First-principles data

Bi_3/ML-WSe2 (ML = monolayer), unreacted with the surface by DFT (PBEsol) (remark: the same calculation in r2SCAN+rVV10 missed its lab check) → energy of the heaped or upright form less the flat-lying form 0.22 eV
Ga dangling bond backed by two As atoms and one O atom near the Al2O3 interface with the cation-terminated (001) face of In0.5Ga0.5As, 0.5 Å into the In0.5Ga0.5As from interface 2, the lower cation-terminated (001) face of In0.5Ga0.5As against Al2O3, total charge 0, reaction: Ga• + HCl → Ga-Cl + H by r2SCAN meta-GGA (remark: one path at one site in one model; the dangling bond's spin starts on another atom; the released atom ends up bonded, not free; the products have a lower arrangement; not checked against measurements) → energy of the transition state relative to the final state 1.16 eV, reaction energy -1.10 eV
surface reaction CH3NC(CH3)(O)NCH3_ads → CH3NC(CH3)O_ads + CH3N_ads over Ru(10-11) by r2SCAN+rVV10//rev-vdW-DF2 (remark: the same calculation in rev-vdW-DF2 missed its lab check) → activation energy (E_a) relative to the adsorbed reactant state 0.54 eV
adsorption structure of BF3 on dehydrated a-SiO2 bearing 1.4 free OH nm⁻² and strained, surface-exposed silicon atoms, coverage 0.69 per nm², reacted: split into BF2 (on O) and F (on Si), 1 B-F bond opened by rev-vdW-DF2//r2SCAN+rVV10 (remark: the same calculation in r2SCAN+rVV10 missed its lab check; one small patch, and a learned potential made the glass; the surface is metastable, as it has a lower form; other products may be lower) → reactive chemisorption energy, gas-phase reference (negative = exothermic) -2.97 eV
transition state for H diffusion into Al-terminated Al3Ti(110), 1.4 × 10¹⁴ H atoms/cm², between the preferred subsurface site in the top 2.15 Å and the preferred site 2.15–4.3 Å deep by rev-vdW-DF2 → height of H relative to the top atomic plane of the clean surface -2.40 Å, minimum H–Ti interatomic distance 1.80 Å, minimum H–Al interatomic distance 1.83 Å, Bader charge on H -0.93 e
HCl on Ge(110) terminated by one H atom per surface Ge atom, molecularly adsorbed at 0.74 per nm² by HSE06-D3//r2SCAN+rVV10 (remark: not checked against measurements) → adsorption energy E_ads (negative = exothermic) -0.18 eV
polar orthorhombic Hf0.5Zr0.5O2 (space group 29) with cation-site Gd at 6.25% and compensating O vacancies on 1.56% of the O sublattice, (111) layer strained biaxially by +2%, random alloy modelled by a single Hf15Zr15Gd2O63 SQS, no domain walls, long axis as 1 and polarization direction as 3, fluorite taken as the nonpolar reference by r2SCAN meta-GGA (remark: not checked against measurements) → d33,f (clamped film, out-of-plane) -0.38 pm/V
Si2H6 on an a-InGaZnO4 surface with an OH density of 6.9 nm⁻², molecularly adsorbed at 0.86 per nm² by r2SCAN+rVV10 (remark: one small patch, and a learned potential made the glass; the surface is metastable, as it has a lower form; at best metastable, as a reacted form is lower in r2SCAN+rVV10) → shortest nonbonded H···Ga distance between adsorbate H and surface Ga 2.54 Å, largest change in silicon-hydrogen bond length on adsorption 0.008 Å, maximum adsorption-induced Si–Si bond length change 0.002 Å
hydroxylated monoclinic ZrO2(-111), with 4.5 bridging OH per nm², carrying the product of O-H* + RuCp2 → O-Ru(C5H5)* + CpH, reaction Ru(C5H5)* + H2 → RuH(C5H5)* + H* (with that H on an atom that held the fragment), 1.33 nm² cell, gas at 10 Pa by transition-state theory on ωB97M-V//r2SCAN+rVV10 (remark: not checked against measurements; a lower path may exist; the precursor's own reaction is doubtful; the product can fall back, so it assumes a further step that takes 1 s) → log10(r_net / s⁻¹) per site at 150 °C, competing reactions neglected -8.6, log10(r_net / s⁻¹) per site at 250 °C, competing reactions neglected -6.5, log10(r_net / s⁻¹) per site at 350 °C, competing reactions neglected -6.4, log10(r_net / s⁻¹) per site at 450 °C, competing reactions neglected -7.0
bixbyite In2O3, interstitial B, q = +3, n_def = 1 × 10²⁰ cm⁻³, no scattering by free carriers by r2SCAN + T-matrix and Boltzmann transport (remark: this method missed its lab check on dopants that give free carriers; the defect's scattering is probably a little low) → relative reduction in κ_ph (300 K) 27 %, extra thermal resistivity at T = 300 K 28 m K/kW
Cu in #225, diffusion of interstitial I, at rest I takes a site of Cu and pushes that atom out, under 1 bar each of HI and H2, as if the solution stayed dilute and no compound formed by r2SCAN+rVV10 + harmonic transition-state theory on rescaled r2SCAN geometries and vibrations (remark: not checked against measurements; the small cell strains the interstitial, raising its energy; the small cell strains the saddle, raising its energy) → log₁₀[Φ/(atoms m⁻¹ s⁻¹)] at 100 °C -83.5, log₁₀[Φ/(atoms m⁻¹ s⁻¹)] at 400 °C -38.5, log₁₀[Φ/(atoms m⁻¹ s⁻¹)] at 800 °C -17.5
interstitial H near the interface of HfO2/SiO2 on Si0.75Ge0.25(001) strained to Si, 0.7 Å into the amorphous SiO2 from interface 4, the lower (001) face of Si0.75Ge0.25 against SiO2, bonded to 1 O at charge +1, bonded to 1 Si at charge -1 by HSE06 hybrid DFT (remark: one site in one model; the defect moves or rebonds away from this site; this method missed its lab check) → isotropic hyperfine coupling constant A_iso of the 29Si nucleus with the most spin density, charge state 0 -287.2 MHz